Simulation summary

When gaseous CO2 (name: carbon dioxide) is calculated with PBE0-D3(BJ)//ωB97X-D3(BJ) (remark: not checked against measurements; the ion is at best metastable), the adiabatic electron affinity is -0.46 eV and the anion vertical detachment energy is 1.21 eV.
We ran ωB97M-V//ωB97X-D3(BJ) on gaseous CHF2OCH3 (name: difluoromethyl methyl ether) (remark: not checked against measurements; the ion is at best metastable) and found that its adiabatic electron affinity (the anion is in loosely held pieces) is -0.06 eV.